First-principles data

- Sc₆CN₂, (100) film, roughly 14 angstroms thick, using the ordered phase's crystallographic axes, outermost scandium atoms replaced by gallium: TM density of states within about 0.2 eV of the Fermi energy 0.409 states/eV per atom
- Ag₃Sn, (100) film, ~9 Å thick ({11-20} of the parent hexagonal lattice): DFT-PBEsol (remark: doubtful) density of states within about 0.2 eV of the Fermi energy 0.458 states/eV per atom